Calculations on Rh2SiGe in No. 26 with GGA-PBE yield a density of states within about 0.2 eV of the Fermi energy of 0.349 states/eV per atom. With GGA-PBE, we obtain for the (100) surface of D022 VAl3 in I4/mmm (3.8 Å film) a density of states within about 0.2 eV of the Fermi energy of 1.248 states/eV per atom. With r²SCAN, we obtain for WC-type TaN a density of states within about 0.2 eV of the Fermi energy of 0.027 states/eV per atom. With LDA, we obtain for ZnGePAs in R3m a density of states within about 0.2 eV of the Fermi energy of 0.086 states/eV per atom. With GGA-PBE, we obtain for the (001) surface plane of rock-salt YSb in No. 225 (18.3 Å thick layer) a density of states within about 0.2 eV of the Fermi energy of 0.120 states/eV per atom. Calculations on Si3GeSn2 in No. 44 with GGA-PBEsol yield a density of states within about 0.2 eV of the Fermi energy of 0.089 states/eV per atom. Calculations on the (110) surface plane of B2 BeNi (5.5 Å thick layer) with r²SCAN yield a density of states within about 0.2 eV of the Fermi energy of 0.413 states/eV per atom. With BLYP, we obtain for PdTeSe in P3m1 a density of states within about 0.2 eV of the Fermi energy of 0.435 states/eV per atom and a mean Fermi velocity ⟨vF⟩ of 5.795 10⁵ m/s. With revPBE, we obtain for NbC in No. 216 a density of states within about 0.2 eV of the Fermi energy of 0.501 states/eV per atom and a mean Fermi velocity ⟨vF⟩ of 5.291 10⁵ m/s. Calculations on the (001) surface plane of Fe2Si in No. 139 (17.6 Å thick layer) with LDA yield a density of states within about 0.2 eV of the Fermi energy of 0.935 states/eV per atom, a spin polarization near the Fermi level of -10.66 % and a largest on-site spin moment of 2.241 μB. With GGA-PBEsol, we obtain for MoRu in No. 187 a density of states within about 0.2 eV of the Fermi energy of 0.902 states/eV per atom and a mean Fermi velocity ⟨vF⟩ of 5.061 10⁵ m/s. Calculations on LaIrGe3 in No. 107 with revPBE yield a density of states within about 0.2 eV of the Fermi energy of 0.307 states/eV per atom.